crystal & symmetry & functional & directionally averaged hole effective mass (harmonic mean) [m_0] & total energy with respect to the P2/m-ordered phase [meV per atom] \\
\hline
BaSrCaPbSe$_{4}$ & P1 & DFT (r2SCAN) & 0.634 & -7.701 \\